At the GGA-PBEsol level, antiperovskite Ca3GeN (wavelength: 633, thickness: 10) shows a mean absorption cross section per unit volume of a small sphere in water at wavelengths from 400 to 700 nm of 7.9 μm² per μm³, a mean absorption cross section per unit volume of a small sphere in water at wavelengths from 700 to 1350 nm of 16.63 μm² per μm³ and an imaginary part of the interband dielectric function averaged over 800–2500 nm of 11.6.